r²SCAN+rVV10 predicts that ThCeNa2Se4 (space group P2/m) has a Th–Se nearest-neighbor distance of 2.94 angstrom, a Na–Se nearest-neighbor distance of 2.98 angstrom and a Ce–Se nearest-neighbor distance of 2.99 angstrom.
DFT (r2SCAN) gives MgPd3Al3 (space group R-3m) (remark: metallic, and in good metals electrons carry most of the heat) a B/G ratio of 2.59, a longitudinal acoustic velocity of 5.55 km s⁻¹, a transverse sound velocity of 2.80 km s⁻¹, an average elastic wave velocity vm of 3.14 km s⁻¹, a Debye temperature TD of 371 K and a lower limit of lattice thermal conductivity of 0.97 W/(m K).
r²SCAN+U shifted to the HSE06 gap predicts that AmFe4Gd3O12 (space group Pm) has a direct absorption edge (α = 1 μm⁻¹) of 3.24 eV, a calculated offset of the absorption onset above the band gap of 0.08 eV, a direct absorption edge (α = 10 μm⁻¹) of 4.29 eV, an absorption coefficient at 589 nm from direct transitions of 0.00 per μm and a photovoltaic efficiency limit of a 0.5 μm film from direct optical transitions of 1.6 %.
DFT (r2SCAN) predicts that PtNi6Sb (space group P-6m2) has a local magnetic moment on Pt of 0.30 μB.
r²SCAN+rVV10 predicts that Fr2HgI2Cl2 (space group P21/m) has a ΔEf of -1.5 eV per atom.
DFT (r2SCAN) predicts that ordered Sr1.5Ca0.5UN3 (space group C2/m) has a U-site μ_spin magnitude (incl. SOC) of 0.78 μB.
DFT (r2SCAN) gives CuHf2C (space group Cmcm) a Hf–C nearest-neighbor distance of 2.27 angstrom and a minimum Cu–Cu interatomic distance of 2.62 angstrom.
DFT (r2SCAN) predicts that Sc3MnRh4 (space group P4/mmm) has an average Bader charge of Sc of 1.57 e, an average Bader charge of Mn of 0.76 e and an average Bader charge of Rh of -1.36 e.